DFT results

Task: estimate the ωB97M-V//ωB97X-D3(BJ) result for the gas-phase dissociative electron attachment e⁻ + Ir(Me-amd)(CO)2 → Ir(CO)2 + Me-amd⁻ (Me-amd: N,N'-dimethylacetamidinato) (remark: not checked against measurements).
Answer: reaction threshold energy from thermochemistry at 0 K 2.49 eV

Task: estimate the optB88-vdW//r2SCAN+rVV10 result for the reaction MoCl5 → MoCl4* + Cl* (with one of the surface's O pulled off it and onto the Mo) on a-TiO$_2$ slab with 4.1 surface OH per nm² (in-plane cell area 1.46 nm²) (remark: not checked against measurements; one patch of a glass that a learned potential made; other bonds change too).
Answer: reaction energy with the products still adsorbed, referenced to the separated reactants -1.94 eV

Q: What does LAK on r2SCAN geometries give for a Zn atom (neighbours O at 1.87, 1.91, 2.07 and 2.23 Å; H at 1.96 Å; nearest metal Zn at 2.88 Å; 1.96 Å from the defect) at an O vacancy holding two H (charge +1; as two H on metals; the missing O was bonded to 2 In, 1 Ga and 1 Zn; nearest metals In at 2.1 Å, In at 2.1 Å, Ga at 2.3 Å, Zn at 2.8 Å and Ga at 3.3 Å) in amorphous oxide with a metal composition of In:Ga:Zn = 3:1:2 (remark: a learned potential made the glass; the isotropic part lacks core polarization; this form is never the stable one in HSE06)?
A: The isotropic ⁶⁷Zn hyperfine coupling constant is -42.8 MHz, the smallest-magnitude ⁶⁷Zn A-tensor principal component is -35.3 MHz, the zinc-67 principal hyperfine parameter A of intermediate magnitude is -37.9 MHz and the principal ⁶⁷Zn HFCC (largest in magnitude) is -55.4 MHz.

Q: What does RPBE//r2SCAN+rVV10 give for the etch step *Ti + *NH2 + HF(g) → *Ti-F + NH3(g) (HF turning NH2 into NH3; once the site has reacted with 1 HF) on TiN(111), with a full layer of NH in the places of the next N (0.93 nm² slab cell) (remark: not checked against measurements)?
A: The E$_{ads}$ before reaction (negative = bound) is -0.26 eV, the ΔE$_r$ from isolated reactants to desorbed products is -0.10 eV, the minimum ΔE$_{rxn}$ over the sites sampled (separated reactants → separated products) is -1.57 eV and the reaction energy from the separated reactants to the adsorbed products, before desorption is -0.21 eV.

Q: What does PBE0-D3(BJ) on r2SCAN+rVV10 geometries give for the reaction Si-C + HF → Si-F + H-C of one molecule with one Si-C bond in Si$_{36}$N$_{22}$C$_{28}$H$_{54}$ model of a-SiCN:H at 39 at% H (for cleavage of one typical Si–C bond of length 1.91 Å, Si center bound to 1 N and 3 C, departing C bound to 4 Si, angles at C of 99°, 102° and 108° to the bond) (remark: barely checked against measurements; the glass is a bond-switching model; probably about 0.2 eV too low, to judge by coupled cluster on molecules)?
A: The ΔE‡ (relative to the separated gas molecule and glass) is 1.80 eV and the energy barrier relative to the most stable pre-reaction complex at the bond is 2.10 eV.

Task: estimate the ωB97X-D3(BJ) result for the gas-phase oxidative addition MoCp(CO)(NO) + SiH2Cl2 → MoH(SiHCl2)Cp(CO)(NO) (remark: the bond is only partly broken in the product).
Answer: Hirshfeld partial charge on Mo in the reaction product 0.34 e

Q: What does r2SCAN+rVV10 on rescaled rev-vdW-DF2 geometries give for Ag in place of one Si atom in the top plane of the Si-terminated MnP-type RhSi(011) surface (unit cell with b < a < c) (remark: the same calculation in rev-vdW-DF2 missed its lab check on pure metals)?
A: The substitution energy E$_{sub}$ (Ag on the Si site, elemental solid reference states) is 1.87 eV and the energy of the impurity at this site relative to the same kind of site 4.2 Å deep (negative means more stable here) is -1.80 eV.

Q: What does PBE0-D3(BJ)/SMD//B3LYP-D4 give for the Si–O bond-breaking reaction of water with Si(OSiH$_3$)(OH)$_2$-OSiH$_3$ (a cluster mimicking SiO$_2$) promoted by aqueous ethane-1,2-diamine (microsolvated by 3 extra waters, 1 mol/L etchant, associative route) (remark: this method missed its lab check; the change with temperature is unreliable)?
A: The log₁₀(k$_{TST}$/s⁻¹) per bond (80 °C, [etchant] = 1 M) is 3.3.